{"formula": "Cu impurity in a Σ3(110) twist boundary of BCC Mo", "case": "substitutional (Mo replaced), solute loading 1.19 atoms per nm²", "xc": "LAK + Landauer transport", "remark": "the same calculation in r2SCAN missed its lab check on pure metals' clean boundaries; may not be converged", "ΔγGB (specific resistance change from the clean GB) [fΩ m²]": 0.064, "area-specific resistance [fΩ m²]": 0.855, "1 − T̄ (T̄ = mean electron transmission probability) [%]": 48.7, "Landauer G/A [×10¹⁵ S/m²]": 0.5700}
{"formula": "Ag at the Σ5 (310)[001] symmetric tilt grain boundary in fcc Cu", "case": "substituting for Cu, 4.95 solute atoms per nm²", "xc": "PBEsol + Landauer transport", "remark": "the same calculation in r2SCAN missed its lab check on pure metals' clean boundaries", "ΔγGB (specific resistance change from the clean GB) [fΩ m²]": 0.034, "area-specific resistance [fΩ m²]": 0.186, "1 − T̄ (T̄ = mean electron transmission probability) [%]": 17.6, "Landauer G/A [×10¹⁵ S/m²]": 0.9462}
{"formula": "Sn substituting for Al at the Σ3 (112)[1-10] symmetric tilt grain boundary in CsCl-type RuAl", "case": "2.29 solute atoms per nm²", "xc": "LAK + Landauer transport", "remark": "the same calculation in r2SCAN missed its lab check on pure metals' clean boundaries; may not be converged", "ΔγGB (specific resistance change from the clean GB) [fΩ m²]": -0.043, "area-specific resistance [fΩ m²]": 0.654, "1 − T̄ (T̄ = mean electron transmission probability) [%]": 47.2, "Landauer G/A [×10¹⁵ S/m²]": 0.7213}
{"formula": "N impurity in a Σ7 [-111](321) symmetric tilt boundary of FCC Rh", "case": "interstitial, 3.7 solute atoms/nm²", "xc": "LAK + Landauer transport", "remark": "the same calculation in r2SCAN missed its lab check on pure metals' clean boundaries; may not be converged", "ΔγGB (specific resistance change from the clean GB) [fΩ m²]": 0.012, "area-specific resistance [fΩ m²]": 0.507, "1 − T̄ (T̄ = mean electron transmission probability) [%]": 54.1, "Landauer G/A [×10¹⁵ S/m²]": 1.067}